Formula  Symmetry  Case  Functional  Remark  Calculated band gap [eV]  measured
ordered Ba0.5Ca0.5Sb2  Pm  -  r2SCAN  -  0.00  -
TiSn2GeO8  Cmm2  -  LDA+U  -  1.88  -
K2PtH4  I4/mmm  -  PBEsol  -  2.58  -
fluorite-type tin dioxide  -  -  rSCAN  -  0.72  SnO2 (tetragonal): band gap = 3.6 eV (bulk value)
graphite (carbon)  P63/mmc  +1% biaxial strain in the (0001) plane  r2SCAN  -  0.00  unstrained C (graphite, P63/mmc): band gap = 0.0 eV (0 K)
ordered Mo0.5W0.5Te2  P-6m2  -  GW (G0W0@PBE)  -  1.05  -
CdZn2O3  P3m1  on the lattice of MgZn2O3  vdW-DF-C09  doubtful: the gap is so narrow that the bands may be crossed or inverted  0.11  -
Ge5Si  P3m1  +2% biaxial strain in the (0001) plane  PBEsol  -  0.00  -